Crystal	Symmetry	Method	Remark	Result
Ti₃VC₂As₂	No. 156	HSE	doubtful: it includes the strain energy of another functional's geometry	energy of formation -0.96 eV per atom
Pd7Zn	Fm-3m	GFN1-xTB (tight binding)	-	volume 15.6 Å³ per atom